Calculated properties

At the optB88-vdW level, orthorhombic HfWB$_{2}$ in Amm2 shows a ΔH$_{f}$ of -0.64 eV/atom. At the r2SCAN+rVV10 level, Sc2As2STe5 in R3m shows a calculated electronic band gap of 0.98 eV. At the PBEsol level, rhombohedral Sn$_{4}$Se$_{3}$Te in R$\bar{3}$m (under biaxial strain of +0.75% in the (0001) plane) shows an energy difference ΔE with respect to the unstrained lattice of 0.723 meV per atom and an average in-plane stress (σ$_{xx}$ + σ$_{yy}$)/2 (tensile > 0) of 0.562 GPa. According to MS1, cubic CuAlC$_{4}$N$_{4}$ in P$\bar{4}$3m has a calculated min. direct gap of 3.301 eV.